Computed values

Q: What does r2SCAN give for YbRh₂SiP in No. 107?
A: The imaginary dielectric function ε2 (interband only) at 0.5 eV is 67, the imaginary dielectric function ε2 (interband only) at 0.75 eV is 45, the imaginary dielectric function ε2 (interband only) at 1 eV is 34, the imaginary dielectric function ε2 (interband only) at 1.25 eV is 27, the imaginary dielectric function ε2 (interband only) at 1.5 eV is 18 and the imaginary dielectric function ε2 (interband only) at 2 eV is 16.

Task: estimate the r2SCAN result for Ba₇Ag(BO₃)₆ in No. 2.
Answer: average electron effective mass 8.10 m_e